Ce<sub>3</sub>Pd<sub>3</sub>Bi<sub>4</sub> [I-43d] by r2SCAN meta-GGA => volume 25.8 Å³ per atom
CrWCl<sub>6</sub> [P-62m] by r²SCAN+U+rVV10 => volume 24.4 Å³ per atom
Sr<sub>2</sub>TiH<sub>6</sub> [P-3m1] by DFT (PBE) => volume 12.3 Å³ per atom
RbBaBi<sub>2</sub>O<sub>6</sub> [Fm-3m] by r2SCAN meta-GGA => volume 15.8 Å³ per atom